DFT results

When the reaction O-H* + MoCl5 → O-MoCl4* + HCl at a full inhibitor layer of trimethoxy(propyl)silane (bound by Si(nPr)(OMe)3 + H* → SiC5H13O2* + CH4O; 2.5 per nm²) on amorphous HfO2 with 6.7 OH per nm² (1.19 nm² cell, gas at 10 Pa) is calculated with transition-state theory on r²SCAN+rVV10 (remark: not checked against measurements; from a constrained structure, not a true saddle; one patch of a glass that a learned potential made; other bonds change too; the true top may be higher; with estimated vibrations), the log10(r_net / s⁻¹) per site at 250 °C, competing reactions neglected is -11.0, the log10(r_net / s⁻¹) per site at 400 °C, competing reactions neglected is -9.0 and the log10(r_net / s⁻¹) per site at 550 °C, competing reactions neglected is -7.7. When the reaction O-[C3H9Si]* + GaCl3 → O-GaCl2* + [C3H9Si]Cl at a full inhibitor layer of (dimethylamino)trimethylsilane (bound by SiMe3(NMe2) + H* → SiC3H9* + C2H7N; 2.8 per nm²) on amorphous SiO2 with 4.1 OH per nm² (1.45 nm² cell, gas at 10 Pa) is calculated with transition-state theory on optB88-vdW//r²SCAN+rVV10 (remark: not checked against measurements; one patch of a glass that a learned potential made; the slab has a lower form; with estimated vibrations), the log10(r_net / s⁻¹) per site at 150 °C, competing reactions neglected is -10.7, the log10(r_net / s⁻¹) per site at 250 °C, competing reactions neglected is -8.8 and the log10(r_net / s⁻¹) per site at 350 °C, competing reactions neglected is -7.6. We ran transition-state theory on rev-vdW-DF2//r²SCAN+rVV10 on the reaction [C4H11O3Si]* + Mo(CO)6 → [C4H11O3Si]Mo(CO)5* + CO at a full inhibitor layer of butyltrihydroxysilane (bound by Si(nBu)(OH)3 → SiC4H11O3* + ½ H2; 5.6 per nm²) on clean (100)-oriented TiN surface (1.78 nm² cell, gas at 10 Pa) (remark: not checked against measurements; from a constrained structure, not a true saddle; the final products' energy is unknown; with estimated vibrations) and found that its log10(r_net / s⁻¹) per site at 150 °C, competing reactions neglected is -79.7, its log10(r_net / s⁻¹) per site at 250 °C, competing reactions neglected is -64.9 and its log10(r_net / s⁻¹) per site at 350 °C, competing reactions neglected is -54.7.